First-principles data

AgAu₃In [P3m1], neutral Ag vacancy (V_{Ag}), vs. pure elements, 30 atoms/cell / PBE (remark: doubtful: it includes the strain energy of another functional's geometry) / formation energy E_f 0.38 eV